First-principles data

Formula & Symmetry & Case & Method & Remark & ΔE$_f$ [eV/atom] \\
\hline
PbCdZn2Se4 & P3m1 & - & DFT (PBEsol) & - & -0.49 \\
monoclinic Bi$_8$S$_5$Se & C2/m, monoclinic & - & rev-vdW-DF2 & - & -0.31 \\
Sn5Ge3O8 & P4mm & P4mm order with 50% unlike pairs & SCAN & doubtful: it includes the strain energy of another functional's geometry & -1.26 \\
orthorhombic Ag$_3$Cu & Pmmn, orthorhombic & - & r2SCAN meta-GGA & - & 0.09 \\
tetragonal HgPbTe$_2$ & P4/mmm, tetragonal & - & vdW-DF-C09 & doubtful: it includes the strain energy of another functional's geometry & -0.05 \\
RaMgBiH & P3m1 & - & HSE06 hybrid DFT & - & -0.70 \\
trigonal Se$_2$SnTe$_2$Zr & P$\bar{3}$m1, trigonal & - & HSE06+D3(BJ) & doubtful: it includes the strain energy of another functional's geometry & -0.79 \\
CaMg5GaSn & C2/c & - & optB86b-vdW & doubtful: it includes the strain energy of another functional's geometry & -0.22 \\
monoclinic CaP$_4$Sr & C2, monoclinic & - & HSE06 hybrid DFT & - & -0.65 \\
rhombohedral Ag$_8$In$_3$Sn & R3m, rhombohedral & - & SG4 & - & 0.00 \\
rhombohedral Ac$_2$H$_4$Se & R$\bar{3}$m, rhombohedral & - & TM & - & -1.08 \\
MnMoSe3Te & Pm & - & SOGGA & doubtful: it includes the strain energy of another functional's geometry & -0.40 \\